According to r2SCAN, CoRhP [P4/nmm] has a real part of the dielectric constant at a wavelength of 633 nm of 12 and an ε″(633 nm) of 18.

At the r2SCAN level, Sc5MgPd6 [Immm] shows a real part of the dielectric constant at a wavelength of 633 nm of -4.6 and an ε″(633 nm) of 5.0.

According to r2SCAN, Fr2TlF4 [I4/mmm] has a real part of the dielectric constant at a wavelength of 633 nm of 1.7 and an ε″(633 nm) of 0.06.

At the r2SCAN level, ZrNb2Ga [Cmcm] shows a real part of the dielectric constant at a wavelength of 633 nm of -3.5 and an ε″(633 nm) of 23.

At the r2SCAN level, Ca3Pt4Ga7 [C2/m] shows a real part of the dielectric constant at a wavelength of 633 nm of -11 and an ε″(633 nm) of 20.

According to r2SCAN, Ti4TaC4 [I4/m] has a real part of the dielectric constant at a wavelength of 633 nm of 2.6 and an ε″(633 nm) of 23.

At the r2SCAN level, Zr2CN [R-3m] shows a real part of the dielectric constant at a wavelength of 633 nm of -1.5 and an ε″(633 nm) of 3.4.

According to r2SCAN, LaScPt [P4/nmm] has a real part of the dielectric constant at a wavelength of 633 nm of -3.1 and an ε″(633 nm) of 20.

At the r2SCAN level, Ca3La3Ni4 [Amm2] shows a real part of the dielectric constant at a wavelength of 633 nm of -4.6 and an ε″(633 nm) of 19.

According to r2SCAN, Mg3Ir2PdIn3 [P-62m] has a real part of the dielectric constant at a wavelength of 633 nm of -7.4 and an ε″(633 nm) of 12.

According to r2SCAN, HfPd2Cu [Pmmn] has a real part of the dielectric constant at a wavelength of 633 nm of 8.0 and an ε″(633 nm) of 17.

At the r2SCAN level, Sr5Al5Sb [P-6m2] shows a real part of the dielectric constant at a wavelength of 633 nm of -1.9 and an ε″(633 nm) of 20.